Computed values

At the rev-vdW-DF2//r²SCAN+rVV10 level, fluorinated m-HfO₂(-111) (18.3 F/nm²) with adsorbed MoOCl₄ (0.76 intact molecules per nm²) (remark: not checked against measurements; the surface is metastable, as it has a lower form) shows an adsorption energy (negative if bound) of -0.56 eV.
At the rev-vdW-DF2//r²SCAN+rVV10 level, HfCl4 adsorbed on β-Si3N4(0001) with 6.0 OH and 6.0 NH per nm² (1.50 nm² cell) (remark: not checked against measurements; includes a surface proton's move; the slab has a lower form) shows a molecular adsorption energy (negative if bound) of -1.25 eV.
At the DD-PBE0 on r²SCAN geometries level, a single interstitial Al atom in a-Al₃O₃N (q = +1, midgap Fermi level, mean over the most stable site in each supercell) (remark: not checked against measurements; a learned potential made the glass) shows a solution energy (against a free Al atom) of -3.31 eV.
At the LC-ωPBE-D3(BJ)/SMD//B3LYP-D4 level, the aqueous cleavage of the Si-N bond of Si(OH)2F-NHSiH3 (a cluster model of silicon nitride) by H3PO4 (3 further explicit waters, etchant at 1 mol/L, associative path) (remark: this method missed its lab check) shows a Gibbs energy of the reactant complex relative to the separated reactants (25 °C) of 14.8 kJ/mol, a Gibbs energy of the first transition state relative to the separated reactants (Si-O forms, 25 °C) of 30.9 kJ/mol, a Gibbs energy of the first intermediate relative to the separated reactants (adduct, 25 °C) of 17.8 kJ/mol, a Gibbs energy of the second transition state relative to the separated reactants (H transfer, 25 °C) of 27.0 kJ/mol, a Gibbs energy of the second intermediate relative to the separated reactants (adduct, 25 °C) of -2.7 kJ/mol and a Gibbs energy of the third transition state relative to the separated reactants (Si-N breaks, 25 °C) of 21.8 kJ/mol.
At the PBE0-D3(BJ) level, gaseous Ir(thd)(chd) (chd: 1,3-cyclohexadiene, thd: 2,2,6,6-tetramethyl-3,5-heptanedionato) shows a dipole moment of 1.37 D, a HOMO energy of -5.80 eV, a calculated HOMO-LUMO gap of 4.65 eV, a zero-point energy of 1072.8 kJ/mol, a standard entropy at 298 K of 632 J/(mol K) and a harmonic wavenumber of the strongest infrared band of 1577 cm-1.
At the rev-vdW-DF2 level, MoO(HCl)(NH) on Mo/N-terminated β-Mo₂N(001) (remark: some starts fell apart, so it may be short-lived) shows a net Bader charge on the adsorbate of -0.82 e, a work function change on adsorption (one adsorbate per 1.08 nm²) of -0.46 eV and a highest harmonic wavenumber of the adsorbate of 3414 cm-1.
According to r2SCAN, an O atom (bonded to 2 In and 1 Ga; 3.09 Å from the defect) at interstitial H (charge -1; as H on metal; nearest metals Ga at 1.7 Å, In at 2.0 Å, Ga at 3.1 Å, Ga at 3.2 Å and Ga at 3.2 Å) in non-crystalline In-Ga oxide of metal composition In:Ga = 1:5 (remark: not checked against measurements; a learned potential made the glass; usually not the lowest form at this charge; includes a lasting rearrangement of the glass; without the cell's charged background, about 0.2 eV higher per unit of positive charge; with the core hole its sign may differ) has an initial-state O 1s binding-energy shift (relative to its element's mean in the defect-free film) of -0.26 eV and an initial-state O 1s binding-energy shift (relative to the same atom without the defect) of 0.03 eV.
At the B2GP-PLYP-D3(BJ)//ωB97X-D3(BJ) level, the CClI₂ + I channel of gas-phase CClI₃ dissociation (remark: not checked against measurements) shows a bond dissociation energy at 0 K of 1.65 eV.
According to RPBE ΔSCF on r²SCAN+rVV10 geometries, an F atom (bonded to Al, and to Cu of the surface) of intact adsorbed AlMe2F on bare Cu(111) surface (adsorbed at a surface density of 1.14 × 10¹⁴ per cm²) (remark: not checked against measurements) has a core-level F 1s binding-energy shift (relative to F bonded to Al in gaseous AlMe2F, after adding the adsorbate-free surface's work function) of -2.46 eV.
At the ωB97M-V/SMD//B3LYP-D4 level, the aqueous cleavage of the Ge-Ge bond of Ge(GeH3)(OH)2-GeH3 (a cluster model of germanium) by HF2⁻ with NH4⁺ (3 further explicit waters, etchant at 1 mol/L, its parts already together, direct path with no adduct) (remark: this method missed its lab check) shows an electronic energy of the reactant complex relative to the separated reactants of -50.4 kJ/mol, an electronic energy of the first transition state relative to the separated reactants (Ge-F forms and Ge-Ge breaks) of 54.5 kJ/mol, an electronic energy of the intermediate relative to the separated reactants (with the bond broken and a new group on the center) of 51.5 kJ/mol, an electronic energy of the second transition state relative to the separated reactants (H transfer) of 59.8 kJ/mol and an electronic energy of the product complex relative to the separated reactants of -50.6 kJ/mol.
According to HSE06, a vacancy–phosphorus defect pair (V_Si–P_C) in 4H-SiC (No. 186) (lowest formation energy configuration for each q) (remark: not checked against measurements) has a relaxation volume (charge -3, Fermi level at the valence band top) of 9.7 Å³, a relaxation volume (charge -3, Fermi level at the conduction band bottom) of 8.6 Å³, a slope of the formation energy with tensile biaxial strain in the (001) plane (charge -3, Fermi level at the valence band top) of -269 meV/% and a slope of the formation energy with tensile strain under uniaxial stress along [100] (charge -3, Fermi level at the valence band top) of -106 meV/%.
At the RPBE-D3//r²SCAN+rVV10 level, AlMe2Cl adsorbed on GaAs(100)-(2×2), ending in As dimers with one H each (0.78 intact molecules per nm²) (remark: not checked against measurements) shows an adsorption energy (against half a free [AlMe2Cl]2 molecule) of -0.46 eV.
At the scalar-relativistic CCSD(T) level, the Rh–Bi pair (neutral atoms, isolated) (lowest state found, impact parameter b = 0, vs. E_cm) (remark: not checked against measurements) shows a distance of closest approach (at 300 eV) of 1.015 Å.
According to HSE06-D3//r²SCAN+rVV10, NH3 adsorbed on AlN(0001), with three F for every four top Al atoms (coverage 1.00 per nm², intact) (remark: not checked against measurements; the slab has an unscreened polarization field; a bond of the surface opens) has an adsorption energy (negative if bound) of -2.85 eV.
At the r²SCAN+rVV10 level, Hf₀.₅Zr₀.₅O₂ in the antipolar Pbca structure with a cation-site Ti doping level of 6.25% (polar-phase (001) in-plane lattice, ε_∥ = -3%, this phase in its lowest-energy epitaxial orientation, single quasirandom Hf₁₅Zr₁₅Ti₂O₆₄ supercell) (remark: not checked against measurements) shows a shortest edge of the pseudocubic cell of 4.868 Å, a middle edge of the pseudocubic cell of 5.086 Å and a longest edge of the pseudocubic cell of 5.262 Å.
At the rev-vdW-DF2 level, SiHF₃* → SiHF₂* + F* on the Ni/Si-terminated NiSi(010) surface (lattice parameters b < a < c) (remark: the saddle has no imaginary mode on a rigid slab) shows a Si-F distance in the transition state (breaking bond) of 1.99 Å, a net Bader charge on the adsorbate in the transition state of -0.61 e and a zero-point correction to the forward barrier of -0.03 eV.
According to LC-ωPBE-D3(BJ)/SMD//B3LYP-D4 with no outer waters, the aqueous conversion of [Al(C4H2O4)(H2O)4]⁺ (octahedral, singlet, ligand bound by 2 carboxyl O) to [Al(C4H2O4)(H2O)5]⁺ (octahedral, singlet, ligand bound by 1 carboxyl O) (balanced by liquid water; ligand, in any protonation state: maleate) (remark: not checked against measurements) has a standard Gibbs energy change at 25 °C of 13.9 kJ/mol.
According to ωB97M-V//ωB97X-D3(BJ), gaseous OsF4 (name: osmium tetrafluoride) (remark: a ground state's spin is unsure) has a Os 5d share of the orbital emptied by vertical ionization of 56 %, a F 2p share of the orbital emptied by vertical ionization of 42 % and a root-mean-square radius of the orbital emptied by vertical ionization of 1.4 Å.
According to ωB97M-V//ωB97X-D3(BJ), the gas-phase dissociative ionization e⁻ + Nb(NtBu) → Nb + NtBu⁺ (rearranged) + 2 e⁻ (remark: not checked against measurements; unsure, as CCSD(T) disagrees) has a thermochemical threshold energy at 0 K of 11.05 eV.
At the PBEsol level, interstitial F at the 1/2⟨111⟩ 71° mixed dislocation in Mo (Im-3m) (Burgers vector 1/2⟨111⟩, line along ⟨111⟩, glide plane (110), one defect per 8.1 Å of line) shows a distance from F to its nearest atom (in the bulk) of 2.02 Å and a Löwdin charge of F (in the bulk) of -0.32 e.
According to detailed balance with unit sticking on optB88-vdW//rev-vdW-DF2, adsorbed SiCl₃N(CH₃)₂ on Si-terminated tetragonal MoSi₂(112) (remark: the same calculation in rev-vdW-DF2 missed its lab check on binding energies) has a log10 of the desorption rate constant in s⁻¹ (200 °C) of 8.1, a log10 of the desorption rate constant in s⁻¹ (300 °C) of 9.9 and a log10 of the desorption rate constant in s⁻¹ (400 °C) of 11.1.
According to PBEsol, W on Co's site in Co (Fm-3m) (remark: the same calculation in RPBE missed its lab check) has a relaxation volume of 2.9 Å³, a slope of the formation energy with tensile biaxial strain in the (111) plane of -63 meV/% and a slope of the formation energy with tensile strain under uniaxial stress along [100] of -12 meV/%.
According to RPBE ΔSCF on r²SCAN+rVV10 geometries, an O atom (bonded to 3 Rh of the surface; one of 2 alike) of the adsorbed product of the step O2 → O* + O* (O2 dissociates at its O-O bond) on bare Rh(111) surface (adsorbed at a surface density of 1.01 × 10¹⁴ per cm²) (remark: the product may have lower forms) has a core-level O 1s binding energy (from the Fermi level, calibrated to one measured line) of 529.92 eV.
At the harmonic transition-state theory on r²SCAN+rVV10//rev-vdW-DF2 level, the reaction AlCpCl2* → AlCpCl* + Cl* on Al/Rh-terminated RhAl(110) (remark: the same calculation in rev-vdW-DF2 missed its lab check on barriers) shows a log10 of the forward rate constant in s⁻¹ (200 °C) of 10.1, a log10 of the forward rate constant in s⁻¹ (300 °C) of 10.5, a log10 of the forward rate constant in s⁻¹ (400 °C) of 10.8, a log10 of the backward rate constant in s⁻¹ (300 °C, per site at unit coverages) of 9.2 and a log10 of the reaction probability per collision from the gas (300 °C) of 0.0.
At the r²SCAN+rVV10 level, a shorted metal-ferroelectric-metal structure of Pca2_1 Hf₀.₅Zr₀.₅O₂(001) with Ni(110) as top and bottom electrodes (idealized single-domain stack with sharp interfaces, ordered alloy film of 8 cation planes, its in-plane lattice imposed on cubic close-packed Ni, polarization taken as the change from cubic fluorite) (remark: not checked against measurements) shows an out-of-plane zero-field polarization of the structure in the film's middle (counted from cubic fluorite) of 63.4 μC/cm², an electric displacement field in the film's middle of 65.0 μC/cm², an out-of-plane strain in the film's middle (relative to the bulk at the same in-plane lattice) of -0.4 % and a mean out-of-plane polar cation-anion offset in the bulk of 0.29 Å.
At the ωB97X-D3(BJ) level, gaseous GeMe3(OSiH3)⁺ (doublet, cation of: trimethyl(siloxy)germane) shows a zero-point energy of 3.753 eV.
According to rev-vdW-DF2, Hf(NEt2)4 adsorbed on bare W(110) (coverage 0.67 per nm², intact) has a shortest bond from adsorbate N to surface W of 2.29 Å.
According to PBEsol + non-self-consistent spin-orbit coupling on rescaled r²SCAN geometries, a free-standing 0.41 nm thick (100) film of Au (Fm-3m) (2 atomic layers, 300 K, current along [001]) (remark: not checked against measurements) has a ballistic conductance per width of 5.52 G₀/nm, a ballistic conductance per cross-sectional area of 1.05 ×10¹⁵ S/m², a ratio to the bulk's ballistic conductance per area of 1.19 and a ratio to the bulk's conductivity (at the same constant relaxation time) of 1.15.
According to HSE06//r²SCAN+rVV10, the removal of one surface atom as ZnBr2(g) on InGaZnO₄ (amorphous, initially bare) after HBr adsorption to a surface coverage of 1.7 per square nanometer (surface area of 1.16 nm² per cell) (remark: not checked against measurements; a rebuilt layer, which a real surface needn't reach; an upper bound; one patch of a glass that a learned potential made) has a removal energy (at the easiest site found, with any ligands taken from the surface) of 2.75 eV.
At the RPBE//rev-vdW-DF2 level, dissociation of adsorbed cyclo[CH(SiI)CHCHCHCH] into adsorbed Cp and adsorbed SiI on Ru/Si-terminated CsCl-type RuSi(110) shows an activation barrier from the adsorbed reactant of 0.71 eV.
At the scalar-relativistic r²SCAN level, the He–Sb pair (neutral atoms, isolated) (lowest state found, impact parameter b = 0, vs. E_cm) (remark: not checked against measurements) shows a distance of closest approach (at 1 eV) of 2.132 Å, a distance of closest approach (at 3 eV) of 1.611 Å, a distance of closest approach (at 10 eV) of 1.210 Å, a distance of closest approach (at 30 eV) of 0.948 Å, a distance of closest approach (at 100 eV) of 0.681 Å and a distance of closest approach (at 300 eV) of 0.4612 Å.
According to HSE06 ΔSCF on r²SCAN+rVV10 geometries, a C atom (in C4H12NSi; bonded to 3 H and C; one of 2 alike) of reacted SiH3(NEt2) (split into C4H12NSi (on Al and O) and H (on Al)) on bare α-Al2O3(0001) (coverage 0.73 per nm²) (remark: its lab check passed, but had no case like this; other products may be lower) has a core-level C 1s binding energy (from the vacuum level of the adsorbate-free surface, calibrated to one measured line) of 290.03 eV.